Q: What does GGA-PBE give for the (111) Ag2Ru surface (space group Fm-3m) (film thickness 10.8 Å)?
A: The density of states at the Fermi level is 0.831 states/eV per atom, the spin polarisation near the Fermi level is -75.97 % and the largest spin moment on one atom is 1.778 μB.

Task: estimate the GGA-PBE result for the (111) fcc Co surface (film thickness 14.2 Å).
Answer: density of states at the Fermi level 1.206 states/eV per atom, spin polarisation near the Fermi level -74.91 % and largest spin moment on one atom 1.843 μB

Q: What does r2SCAN+D3(BJ)-ATM+SOC give for the (010) TaZr surface (space group Cmmm) (film thickness 7.2 Å) (remark: doubtful)?
A: The density of states at the Fermi level is 1.658 states/eV per atom.

Task: estimate the GGA-PBE result for the (0001) CdIn3 surface (space group P6_3/mmc) (film thickness 8.1 Å) (remark: doubtful).
Answer: density of states at the Fermi level 0.646 states/eV per atom

Q: What does GGA-PBEsol give for the (001) O4TiW surface (space group P-42_1m) (film thickness 11.6 Å)?
A: The density of states at the Fermi level is 0.506 states/eV per atom.

Q: What does GGA-PBEsol give for the (100) delta′-NTi2 surface (space group I4_1/amd) (film thickness 10.3 Å)?
A: The density of states at the Fermi level is 0.785 states/eV per atom.

Task: estimate the LDA result for the (100) surface of MnP-type NiSi (space group Pnma) (10.2 Å film).
Answer: density of states at the Fermi level 0.494 states/eV per atom

Q: What does GGA-PBE give for the (0001) AlCu4 surface (space group R-3m) (film thickness 10.4 Å) (remark: doubtful)?
A: The density of states at the Fermi level is 0.369 states/eV per atom.

Task: estimate the LDA result for a 2D slab of NbSSe (space group P6_3mc) (1L).
Answer: density of states at the Fermi level 0.952 states/eV per atom

Task: estimate the rev-vdW-DF2 result for the (11-20) C2NbSc surface (space group R-3m) (film thickness 8.0 Å) (remark: doubtful).
Answer: density of states at the Fermi level 0.389 states/eV per atom

Q: What does GGA-PBEsol give for the (110) NbSe8Ta surface (space group P422) (film thickness 8.3 Å) (remark: doubtful)?
A: The density of states at the Fermi level is 0.482 states/eV per atom.

Task: estimate the revPBE result for the (100) surface of beta-tin-type InSb (space group I-4m2) (11.9 Å film) (remark: doubtful).
Answer: density of states at the Fermi level 0.439 states/eV per atom